Q: What does HSE06 give for an N vacancy near the interface of Si3N4 on the polar faces of Al0.25Ga0.75N (3.3 Å into the Al0.25Ga0.75N from interface 2, the N face, (000-1), of Al0.25Ga0.75N against Si3N4, at a site bonded to 1 Al + 3 Ga) (remark: one site in one model; this method missed its lab check)?
A: The transition level above valence band of Al0.25Ga0.75N (+1/-1) is 2.90 eV, the transition level below conduction band of Al0.25Ga0.75N (+1/-1) is 0.82 eV, the transition level above valence band of amorphous Si3N4 (+1/-1) is 2.46 eV and the transition level below conduction band of amorphous Si3N4 (+1/-1) is 1.98 eV.